DFT results

DFT (PBEsol) gives the neutral F vacancy in SrPdF6 in R-3 (32-atom simulation cell) a total magnetic moment per cell of 1 Bohr magnetons and a maximum atom-resolved spin moment of 0.555 Bohr magnetons.
HLE16 gives Ge substituting for N (site 5 of 6) in BaN6 in P21/m (1 in 48) a total magnetic moment per cell of 1 Bohr magnetons and a maximum atom-resolved spin moment of 0.747 Bohr magnetons.
DFT (PBEsol) predicts that Ir substituting for Sn in Sn2TiO4 in P42/mbc (1 in 8) has a total magnetic moment per cell of 1 Bohr magnetons and a maximum atom-resolved spin moment of 0.448 Bohr magnetons.
r2SCAN meta-GGA predicts that Se replacing I in cesium calcium iodide (CsCaI3) in R-3c (on 1 of 18 sublattice sites) has a total magnetic moment per cell of 1 Bohr magnetons and a maximum atom-resolved spin moment of 0.671 Bohr magnetons.
DFT (PBEsol) predicts that the neutral Sn vacancy in SnGe3Si2N8 in R-3m (56-atom simulation cell) (remark: doubtful: the moment doesn't fit the electron count, so bands are partly filled on this k-mesh) has a total magnetic moment per cell of 3.408 Bohr magnetons and a maximum atom-resolved spin moment of 0.308 Bohr magnetons.
B3LYP predicts that Sb replacing Si in Ba2CuSi2O7 in P-421m (on 1 of 8 sublattice sites) has a total magnetic moment per cell of 3 Bohr magnetons and a maximum atom-resolved spin moment of 0.746 Bohr magnetons.
r2SCAN+D3(BJ) predicts that Cl substituting for O (site 1 of 2) in ScGe2TaO8 in I-4m2 (1 in 32) has a total magnetic moment per cell of 1 Bohr magnetons and a maximum atom-resolved spin moment of 0.128 Bohr magnetons.
HLE16 gives neutral antisite Pb on the Se sublattice (next to 3 Mg and 3 Sn) in MgPbSnSe3 in P3m1 (54-atom simulation cell) (remark: doubtful) a total magnetic moment per cell of 2 Bohr magnetons and a maximum atom-resolved spin moment of 0.385 Bohr magnetons.